NaBrF2 [P63/mmc] (at 12 GPa) was studied in DFT (r2SCAN), where its change in volume equals -20.42 %.